Calculated properties

r2SCAN+rVV10 run on ordered ZrPtTe0.5SSe2.5 in Pm, monoclinic finished: density of states within about 0.4 eV of the Fermi level = 0.125 states/eV per atom, energy of mixing from Zr2Pt2S3Se5 and Zr2Pt2Te3Se5 in the Pm structure = 71.44 meV/atom
SCAN run on Sc2HfN3 in P-3m1, trigonal finished: density of states within about 0.4 eV of the Fermi level = 0.172 states/eV per atom
SOGGA11 run on Mg5Ag5Zn2 in C2/m, monoclinic finished: density of states within about 0.4 eV of the Fermi level = 0.329 states/eV per atom
GGA-PBEsol run on Fe5Co7 in P3m1, trigonal, Ir_Co (site 7 of 7), 14.3% Ir doping (remark: doubtful) finished: density of states within about 0.4 eV of the Fermi level = 1.361 states/eV per atom, spin polarisation near the Fermi level = -13.48 %, net spin moment of the cell = 15.07 μB, largest spin moment on one atom = 2.408 μB
HSE run on Cs2RbNbOF5 in I4mm, Ta substituting for Nb, 1 in 4 (remark: doubtful: a missing or small moment may come from starting with too little spin, or none) finished: density of states within about 0.4 eV of the Fermi level = 0.274 states/eV per atom
BEEF-vdW run on SrNiCuGa in R3m, rhombohedral, Zn_Cu, site fraction 1/8 finished: density of states within about 0.4 eV of the Fermi level = 0.551 states/eV per atom
r²SCAN run on MnCo2Ga4 in P4/mmm, tetragonal, neutral V_Co (12-fold site), supercell size: 28 atoms (remark: doubtful) finished: density of states within about 0.4 eV of the Fermi level = 0.481 states/eV per atom, largest spin moment on one atom = 3.368 μB
HSE run on Mn2FePt2Ni7 in Cmmm finished: density of states within about 0.4 eV of the Fermi level = 0.256 states/eV per atom, spin polarisation near the Fermi level = -11.77 %, largest spin moment on one atom = 4.032 μB
r2SCAN+D3(BJ) run on Y3Zn4Ga4 in C2/m, monoclinic, neutral O_i, supercell size: 33 atoms finished: density of states within about 0.4 eV of the Fermi level = 0.227 states/eV per atom
GGA-PBEsol run on Zr4AuSnC2 in P-6m2, hexagonal, Pt_Au, site fraction 1/4 finished: density of states within about 0.4 eV of the Fermi level = 0.511 states/eV per atom
OFR2 run on Ta4Nb3 in R-3m, neutral Ta vacancy (next to 4 Nb and 4 Ta), 28-atom cell finished: density of states within about 0.4 eV of the Fermi level = 1.258 states/eV per atom
r²SCAN run on PtAu4 in I4/m, tetragonal finished: density of states within about 0.4 eV of the Fermi level = 0.327 states/eV per atom
r2SCAN+rVV10 run on Y2AgZn4Al3 in C222, orthorhombic, Co_Zn (site 2 of 3), site fraction 1/12 finished: density of states within about 0.4 eV of the Fermi level = 0.448 states/eV per atom
r²SCAN run on MoNi9Ga2 in P4/mmm finished: density of states within about 0.4 eV of the Fermi level = 0.685 states/eV per atom
r²SCAN run on YScGa in P4/nmm, neutral Ga-on-Sc antisite, 24-atom cell finished: density of states within about 0.4 eV of the Fermi level = 1.037 states/eV per atom
HSE run on Co3GaC in Pm-3m, Si substituting for C, 1 in 7 finished: density of states within about 0.4 eV of the Fermi level = 0.328 states/eV per atom